When orthorhombic K₂LiI₂Br [Immm, No. 71] is calculated with HSE06, the computed band-gap energy is 5.0 eV.